First-principles data

BeZrSi (Cmcm), neutral silicon vacancy, biaxially strained by +0.75% in the (10-10) plane (ordered-cell indices), supercell of 24 atoms, chemical potentials of the pure elements / SCAN (remark: doubtful: it includes the strain energy of another functional's geometry) / E_form 3.72 eV
TaNb2ZrSi8 (C222), neutral silicon vacancy (next to 3 Nb, 9 Si and 2 Zr), 36-atom supercell, referenced to the pure elements / MACE-MPA-0 (machine-learned potential) / E_form 1.64 eV